Calculated properties

Crystal & Case & Functional & Remark & Result \\
\hline
decomposition of surface-bound CH3CH2OH to surface-bound CH3CHOH and H on Ir(111) with 7.8 coadsorbed Cl atoms per nm² & supercell area of 1.03 nm² & optB88-vdW//rev-vdW-DF2 & not checked against measurements; the layer rearranges into a higher form than its reference, and a lower one may exist; the search may have missed a lower arrangement of the layer & reaction energy at infinite separation of the adsorbed species 0.82 eV \\
F transfer from adsorbed SiHF to the Ni/Si-terminated NiSi(010) surface (unit cell with b < a < c) to give SiH* and F* & - & r²SCAN+rVV10//rev-vdW-DF2 & not checked against measurements & reaction energy at infinite separation of the adsorbed species -0.16 eV \\
reaction Rh(MeCp)* + O* → Rh(cyclo[C(CH2)CHCHCHCH])* + OH* on Rh(100) & - & RPBE//rev-vdW-DF2 & this method puts whole depositions too far uphill; a ligand is bound by another atom than usual; an adsorbate's ring lies on the surface, and has nearly left its metal & reaction energy at infinite separation of the adsorbed species -0.55 eV \\
CH3CH2I* dissociation into CH3CHI* + H* on the Ru(0001) surface at an acac coverage of 2.5 nm⁻² & 1.59 nm² cell, acac: acetylacetonate & RPBE//rev-vdW-DF2 & not checked against measurements & reaction energy at infinite separation of the adsorbed species 0.06 eV \\
reaction Al(acac)Cl* → AlCl* + acac* on Al-terminated Ni2Al3(10-11) & acac: acetylacetonate & RPBE//rev-vdW-DF2 & this method puts whole depositions too far uphill & reaction energy at infinite separation of the adsorbed species 0.04 eV \\
dissociation of adsorbed CH3CH(CH3)NCHCNC(CH3)CH3 into adsorbed CH3CH(CH2)NCHCNC(CH3)CH3 and H on the Co/Si-terminated CoSi2(110) surface & - & optB88-vdW//rev-vdW-DF2 & not checked against measurements & reaction energy at infinite separation of the adsorbed species 0.23 eV \\
dissociation of adsorbed CuCl into Cu and Cl on the Al-terminated (001) surface of θ-CuAl2 at a precoverage of 5.5 Cu per nm² & supercell area of 1.46 nm² & optB88-vdW//rev-vdW-DF2 & this method puts whole depositions too far uphill; an adsorbed state may be short-lived; the surface itself rearranges; the layer has a lower arrangement that the search missed & reaction energy at infinite separation of the adsorbed species -0.59 eV \\
Si(001)-2×1 topped by a layer of Ge and otherwise clean & reaction AsH* → As* + H* (decomposition of an adsorbed fragment; the group's H moves to a surface Ge atom that is two bonds from its site) bridging the two atoms of one dimer (Ge and Ge), cell area 2.36 nm² & RPBE//r²SCAN+rVV10 & not checked against measurements; the path was followed in a higher electronic state & total-energy change on reaction 0.47 eV \\
hydroxylated monoclinic ZrO2(-111) with 4.5×10¹⁴ cm⁻² bridging OH groups & reaction O-Zr(NMe2)3* + OH → O-Zr(NMe2)2(OH)* + NMe2 (ligand's substitution by a radical; following O-H* + Zr(NMe2)4 → O-Zr(NMe2)3* + HNMe2; the grafted Zr is bonded to two O of the surface), 1.33 nm² supercell & HSE06-D3(BJ)//r²SCAN+rVV10 & not checked against measurements & net reaction energy including product desorption, from separated reactants to separated products -1.76 eV \\
otherwise hydrogen-terminated Ge(001) 2x1 surface & reaction Sb(CH3)3(g) → Sb(CH3)2* + CH3* (dissociative adsorption) at the two atoms of one dimer (bare Ge and bare Ge), 2.56 nm² supercell & HSE06-D3(BJ)//r²SCAN+rVV10 & not checked against measurements; one fragment hasn't reached its own site; other bonds change too & reaction energy relative to the separated reactants -2.29 eV \\
surface reaction SiH2I2(ads) → SiHI2(ads) + H(ads) on Co/Si-terminated CoSi(100) initially covered with 5.1 I adatoms per nm² & supercell area of 1.17 nm² & rev-vdW-DF2 & not checked against measurements; it may split as it lands; the layer rearranges into a higher form than its reference, and a lower one may exist; the search may have missed a lower arrangement of the layer & reaction energy at infinite separation of the adsorbed species 0.11 eV \\
*RuF5 + *AlH2 → *RuF4 + *AlH2F on the mixed Al/Ru-terminated RuAl(110) surface & - & r²SCAN+rVV10//rev-vdW-DF2 & this method puts whole depositions too far uphill; the energy of spin polarization is rev-vdW-DF2's; the slab's lower magnetic state isn't used & reaction energy at infinite separation of the adsorbed species -2.66 eV \\
glassy LaAlO3 & reaction Al-O + H2 → Al-H + H-O of one molecule with one Al-O bond, site-averaged over 3 representative bonds & PBE0-D3(BJ) on r²SCAN+rVV10 geometries & the same calculation in r2SCAN+rVV10 missed its lab check on reaction energies; a learned potential made the glass; the search is unsure in glasses with a metal; many such bonds gave no path; at some sites the attacked bond doesn't fully break & reaction energy relative to the gas-phase molecule and the pristine glass (negative = exothermic) 1.41 eV \\
reaction Ti(CH3)2Cp2* → Ti(CH2)(CH3)Cp2* + H* on Si/Ti-terminated C54-TiSi2(131) (axes a < b < c) & - & r²SCAN+rVV10//rev-vdW-DF2 & this method puts whole depositions too far uphill; an adsorbate's ring lies on the surface, and has nearly left its metal & reaction energy at infinite separation of the adsorbed species 0.02 eV \\
reaction cod* → cyclo[CH2CH2CHCHCH2CHCHCH]* + H* on Al/Cu-terminated η2-CuAl(001) (axes b < c < a) & cod: 1,5-cyclooctadiene & RPBE//rev-vdW-DF2 & not checked against measurements & reaction energy at infinite separation of the adsorbed species 0.57 eV \\
the reaction Ti(Cp)* → Ti* + (Cp)* on Si/Ti-terminated Ti5Si3(0001) & - & RPBE//rev-vdW-DF2 & this method puts whole depositions too far uphill; the program warned about an electronic state & reaction energy at infinite separation of the adsorbed species 1.07 eV \\